First-principles data

With HSE06, we obtain for an O vacancy with added H and OH near the interface of amorphous SiO2 on amorphous InGaZnO4 (model 2) (1.7 Å into the amorphous SiO2 from interface 1) (remark: one site in one model; includes a wider rearrangement of the stack; a lower structure may be missing; not checked against measurements) a passivation reaction energy (negative if exothermic) exchanging atoms with H2 molecules and O2 molecules, Fermi level at mid-gap of amorphous InGaZnO4 of -3.43 eV and a passivation reaction energy (negative if exothermic) from H2O (Fermi level at mid-gap of amorphous InGaZnO4) of -0.82 eV.
Calculations on an O vacancy with added H and OH near the interface of HfO2/SiO2 on Si0.75Ge0.25(001) strained to Si (0.1 Å into the amorphous SiO2 from interface 1, the upper (001) face of Si0.75Ge0.25 against SiO2) with r2SCAN (remark: one site in one model; a lower structure may be missing; not checked against measurements) yield a passivation reaction energy (negative if exothermic) exchanging atoms with H2 molecules and O2 molecules (Fermi level at mid-gap of Si0.75Ge0.25) of -3.42 eV and a passivation reaction energy (negative if exothermic) from H2O (Fermi level at mid-gap of Si0.75Ge0.25) of -0.94 eV.